According to r2SCAN + harmonic transition-state theory, a Si dangling bond (backed by two C and one N) near the interface of nitrided SiO2 on 4H-SiC(11-20) (0.6 Å into the 4H-SiC from interface 1, total charge 0, reaction: Si• + H2O → Si-OH + H) (remark: one path at one site in one model; the bonds that change differ from those named; only H's modes are counted; no tunnelling; not checked against measurements) has a kinetic isotope effect on the reverse rate, hydrogen over deuterium (at 125 °C) of 1.3.